Compound	Space group	Method	Result
As2Ba6SSe	No. 14	r2SCAN+rVV10	Bader volume averaged over Ba sites 34.4 Å³; Bader volume averaged over As sites 50.5 Å³; Bader volume averaged over Se sites 40.2 Å³; Bader volume averaged over S sites 35.0 Å³
AuGaPt6	No. 123	r2SCAN meta-GGA	Bader volume averaged over Pt sites 16.2 Å³; Bader volume averaged over Au sites 15.7 Å³; Bader volume averaged over Ga sites 10.0 Å³
AgCrGeS3	No. 63	r2SCAN meta-GGA	Bader volume averaged over Ag sites 21.5 Å³; Bader volume averaged over Cr sites 9.7 Å³; Bader volume averaged over Ge sites 16.3 Å³; Bader volume averaged over S sites 23.2 Å³
AlRe3Y2	No. 194	r2SCAN meta-GGA	Bader volume averaged over Y sites 14.5 Å³; Bader volume averaged over Re sites 24.2 Å³; Bader volume averaged over Al sites 10.0 Å³
AsCa5Ni2	No. 140	r2SCAN meta-GGA	Bader volume averaged over Ca sites 16.6 Å³; Bader volume averaged over Ni sites 35.6 Å³; Bader volume averaged over As sites 47.2 Å³
Sc4Se2Te	No. 63	r2SCAN meta-GGA	Bader volume averaged over Sc sites 14.2 Å³; Bader volume averaged over Te sites 39.5 Å³; Bader volume averaged over Se sites 29.7 Å³
Ag2HgSSe3Si	No. 8	r2SCAN+rVV10	Bader volume averaged over Ag sites 22.2 Å³; Bader volume averaged over Hg sites 26.0 Å³; Bader volume averaged over Si sites 8.0 Å³; Bader volume averaged over Se sites 29.5 Å³; Bader volume averaged over S sites 26.9 Å³
AuF5Na	No. 2	r2SCAN meta-GGA	Bader volume averaged over Na sites 8.6 Å³; Bader volume averaged over Au sites 15.1 Å³; Bader volume averaged over F sites 15.1 Å³